Computed values

With GGA-PBE, we obtain for ordered Ge0.8Si0.2 (Imma) (under biaxial strain of -1.5% in the (010) plane) a mean in-plane stress, positive in tension of -2.458 GPa. With GGA-PBE, we obtain for Pb8HgAu (C222) ((010)-plane biaxial strain: +3%, cell clamped out of plane) a mean in-plane stress, positive in tension of 1.826 GPa. Calculations on Ge3Si3N8 (R3) (-1.2% biaxial strain in the (0001) plane) with GGA-PBE yield a mean in-plane stress, positive in tension of -6.315 GPa. Calculations on spinel dicobalt silicate (under biaxial strain of +1.5% in the (001) plane) with GGA-PBE (remark: doubtful) yield a mean in-plane stress, positive in tension of 4.480 GPa. Calculations on CuGaW2O8 (P2) (+3% biaxial strain in the (001) plane, other dimensions held) with GGA-PBEsol yield a mean in-plane stress, positive in tension of 8.960 GPa. With PBE+D3(BJ), we obtain for V2O5 (P-1) (+3% biaxial strain in the (100) plane, other dimensions held) a mean in-plane stress, positive in tension of 8.302 GPa. Calculations on Al2YLaO6 (R32) (under biaxial strain of -3% in the (10-10) plane) with MACE-MPA-0 (machine-learned potential) yield a mean in-plane stress, positive in tension of -13.09 GPa. Calculations on ZnSn2O3 (C2/m) (under biaxial strain of +3% in the (001) plane) with r²SCAN yield a mean in-plane stress, positive in tension of 3.890 GPa.